First-principles data

Compound & Symmetry & Case & Functional & Remark & Computed bandgap [eV] & experiment \\
\hline
Sc$_{2}$In$_{2}$GaN$_{5}$ & C2/m, monoclinic & - & HSE06 & - & 2.52 & - \\
HfSn$_{3}$O$_{8}$ & P-4m2, tetragonal & - & r2SCAN+rVV10 & - & 2.88 & - \\
CaMn$_{2}$P$_{2}$ & P-3m1, trigonal & - & HSEsol & doubtful: it relaxed to a cell whose proportions differ from the given one's by over 8% & 0.00 & - \\
AgCuZnSiSe4 & I-4 & - & r2SCAN+D4 & - & 1.17 & - \\
YPdMgGe$_{2}$ & I-4m2, tetragonal & - & r2SCAN+SOC & - & 0.00 & - \\
NiIn$_{2}$S$_{4}$ & C2/m, monoclinic & - & LDA & - & 0.00 & - \\
CuSnPTe & R3m, rhombohedral & - & HSE12s & - & 0.00 & - \\
CN & Pnnm, orthorhombic & (010)-plane biaxial strain: -0.5% & DD-r2SCANH & - & 5.67 & - \\
SrAu$_{2}$Sn$_{2}$ & I4/mmm, tetragonal & with the lattice vectors of SrAu$_{2}$Al$_{2}$ & HSE06 & - & 0.00 & - \\
Nd$_{3}$BaN & Pm-3m, cubic & - & HSE06 & - & 0.00 & - \\
CdHg$_{2}$ZnS$_{3}$Se & Pm, monoclinic & - & mBJ & - & 1.39 & - \\
SnPbS2 & R-3m & - & N12 & doubtful: the gap is so narrow that the bands may be crossed or inverted & 0.07 & SnPbS2 (Pnma): optical gap 1.05 eV \\